Computed values

Q: What does r2SCAN + spin-orbit coupling give for electrons in α-CaAlF5 in #15?
A: The Seebeck coefficient at 900 K (doping 1e+18 per cm³) is -565 μV/K, the Seebeck coefficient at 900 K (doping 1e+19 per cm³) is -368 μV/K and the Seebeck coefficient at 900 K (doping 1e+20 per cm³) is -181 μV/K.

Task: estimate the r²SCAN result for BaCaTi2N4 in P4mm.
Answer: highest polar longitudinal frequency 862 cm-1

Q: What does r²SCAN give for BaB2S4 in #14 (for T = 600 K)?
A: The median free path (heat carriers) is 12 nm, the median speed (heat carriers) is 2.2 km/s and the median lifetime (heat carriers) is 5.7 ps.

Task: estimate the r²SCAN result for ordered In0.25Ga1.75O3 in #2.
Answer: highest phonon frequency 797 cm-1, highest longitudinal phonon frequency at gamma 786 cm-1, mean phonon frequency 385 cm-1, Debye temperature of the mean phonon frequency 738 K, widest phonon gap 0 cm-1 and zero point energy 71.5 meV/atom

Q: What does r2SCAN + spin-orbit coupling give for electrons in Sc2S3 in #15?
A: The Seebeck coefficient at 300 K (doping 1e+18 per cm³) is -445 μV/K, the Seebeck coefficient at 300 K (doping 1e+19 per cm³) is -256 μV/K, the Seebeck coefficient at 300 K (doping 1e+20 per cm³) is -130 μV/K and the Seebeck coefficient at 300 K (doping 1e+21 per cm³) is -42 μV/K.

Q: What does r2SCAN+rVV10 give for AuInTe2 in I-42m (at 300 K)?
A: The median speed (heat carriers along the best direction) is 1.1 km/s and the median lifetime (heat carriers along the best direction) is 15 ps.

Task: estimate the HSE06 + spin-orbit coupling result for electrons in C3H8CaNO7P in #4.
Answer: Seebeck coefficient at 900 K (doping 1e+18 per cm³) -748 μV/K, Seebeck coefficient at 900 K (doping 1e+19 per cm³) -550 μV/K, Seebeck coefficient at 900 K (doping 1e+20 per cm³) -351 μV/K and Seebeck coefficient at 900 K (doping 1e+21 per cm³) -152 μV/K

Task: estimate the HSE06 + spin-orbit coupling result for holes in Cd3ZnS4 in P-43m.
Answer: highest power factor over relaxation time (300 K) 17 ×10¹⁰ W/(m K² s), highest power factor over relaxation time (600 K) 50 ×10¹⁰ W/(m K² s) and highest power factor over relaxation time (900 K) 84 ×10¹⁰ W/(m K² s)

Task: estimate the r²SCAN result for CaMg2Al2N4 in #8 (remark: signs depend on the cell's orientation).
Answer: ions' part of the Pockels coefficient (r33) -1.94 pm/V, ions' part of the Pockels coefficient (r51) -1.15 pm/V, ions' part of the Pockels coefficient (r42) 0.87 pm/V, ions' part of the Pockels coefficient (r13) -0.56 pm/V, ions' part of the Pockels coefficient (r23) 0.00 pm/V and ions' part of the Pockels coefficient (r11) 0.61 pm/V

Task: estimate the r2SCAN+U result for NiPtHfO6 in P42nm (remark: may be too low, without LO-TO splitting).
Answer: highest phonon frequency 776 cm-1

Task: estimate the r²SCAN result for CuAl2Cr3S8 in #160 (for T = 300 K).
Answer: frequency below which heat is carried (50%) 47 cm-1 and frequency below which heat is carried (90%) 103 cm-1

Q: What does r²SCAN give for Mg3WN3 in #63 (for T = 300 K)?
A: The frequency below which heat is carried in 100 nm grains (50%) is 96 cm-1 and the frequency below which heat is carried in 100 nm grains (90%) is 320 cm-1.

Task: estimate the r2SCAN and r2SCAN+rVV10 result for SnP2Se6 in #146 (remark: signs depend on the cell's orientation).
Answer: ions' part of the Pockels coefficient (r33) 0.72 pm/V, ions' part of the Pockels coefficient (r22) 0.22 pm/V, ions' part of the Pockels coefficient (r11) 0.05 pm/V, ions' part of the Pockels coefficient (r51) 0.26 pm/V, ions' part of the Pockels coefficient (r41) 0.11 pm/V and ions' part of the Pockels coefficient (r13) 0.18 pm/V

Q: What does r²SCAN give for Sr3P4O13 in #2 (for T = 300 K)?
A: The frequency below which heat is carried in 100 nm grains (50%) is 62 cm-1 and the frequency below which heat is carried in 100 nm grains (90%) is 312 cm-1.

Q: What does r2SCAN+rVV10 give for AgAl5Te8 in #111 (for T = 300 K)?
A: The frequency below which heat is carried (50%) is 32 cm-1 and the frequency below which heat is carried (90%) is 78 cm-1.

Q: What does r2SCAN + spin-orbit coupling give for cinnabar-type HgSe (remark: The undoped crystal's own electrons and holes change the coefficient by 10 μV/K or more up to 10¹⁸ per cm³ at 900 K, and the second set's often at heavier doping and lower temperature too. Those values hang on the gap, and on giving electrons and holes the same relaxation time. r2SCAN usually makes a gap too narrow. HSE06 gives these bands a gap of 1.40 eV)?
A: The undoped conductivity over relaxation time (600 K) is 0.00040 ×10¹⁸ per Ω m s and the undoped conductivity over relaxation time (900 K) is 0.019 ×10¹⁸ per Ω m s.